Simulation summary

Calculations on a scandium-for-silicon substitution in low quartz (silica) (charge 0, spin 1/2, about C1 symmetry, nucleus: O with 2 Si at 1.60 to 1.63 Å, 2.52 Å from the atom with the most spin) with HSE06 (remark: HSE06, which gave the structure, may spread the hole too far) yield a smallest-magnitude principal value of the ¹⁷O hyperfine tensor of 11.3 MHz, an intermediate-magnitude principal value of the ¹⁷O hyperfine tensor of 11.5 MHz, a ¹⁷O principal hyperfine coupling constant (largest in magnitude) of -35.9 MHz and a core-polarisation term of the isotropic ¹⁷O HFCC of 13.0 MHz.

Calculations on an aluminum-for-hafnium substitution in polar orthorhombic hafnium oxide (Pca21, #29) (charge +1, spin 1, about C1 symmetry, nucleus: O with 3 Hf at 2.00 to 2.22 Å, 2.67 Å from the atom with the most spin) with HSE06 (remark: a lower, rearranged state exists; the electron may be partly the host's own) yield a smallest-magnitude principal value of the ¹⁷O hyperfine tensor of -0.55 MHz, an intermediate-magnitude principal value of the ¹⁷O hyperfine tensor of -0.66 MHz, a ¹⁷O principal hyperfine coupling constant (largest in magnitude) of -14.3 MHz and a core-polarisation term of the isotropic ¹⁷O HFCC of 3.76 MHz.

Calculations on the complex formed by the hydrogen interstitial and a magnesium-for-aluminum substitution in alpha-alumina (charge +1, spin 1/2, about C1 symmetry, nucleus: O with 4 Al at 1.87 to 2.03 Å, 2.46 Å from the atom with the most spin) with HSE06 (remark: this charge is never the stable one) yield a smallest-magnitude principal value of the ¹⁷O hyperfine tensor of 2.80 MHz, an intermediate-magnitude principal value of the ¹⁷O hyperfine tensor of 2.91 MHz, a ¹⁷O principal hyperfine coupling constant (largest in magnitude) of -64.5 MHz and a core-polarisation term of the isotropic ¹⁷O HFCC of 18.6 MHz.

With HSE06, we obtain for the complex formed by a vacant oxygen site and a nitrogen-for-oxygen substitution in m-zirconia (charge 0, spin 1/2, on the O site with 4 Zr at a mean 2.21 Å and the O site with 3 Zr at a mean 2.09 Å, about C1 symmetry, nucleus: O with 3 Zr at 2.06 to 2.15 Å, 3.61 Å from the atom with the most spin) a smallest-magnitude principal value of the ¹⁷O hyperfine tensor of -6.02 MHz, an intermediate-magnitude principal value of the ¹⁷O hyperfine tensor of -6.15 MHz, a ¹⁷O principal hyperfine coupling constant (largest in magnitude) of -14.2 MHz and a core-polarisation term of the isotropic ¹⁷O HFCC of 1.93 MHz.

With HSE06, we obtain for a silver-for-gallium substitution in monoclinic InGaZnO4 (IGZO) (P2/m, #10) (Ga and Zn ordered in rows, charge -1, spin 1/2, about Cs symmetry, nucleus: O with 1 Ga at 1.82 Å, 2 Zn at 1.92 to 2.13 Å and 1 Ag at 2.22 Å, 2.22 Å from the atom with the most spin, mean of 2 alike) a smallest-magnitude principal value of the ¹⁷O hyperfine tensor of -15.9 MHz, an intermediate-magnitude principal value of the ¹⁷O hyperfine tensor of -16.1 MHz, a ¹⁷O principal hyperfine coupling constant (largest in magnitude) of -50.0 MHz and a core-polarisation term of the isotropic ¹⁷O HFCC of 9.10 MHz.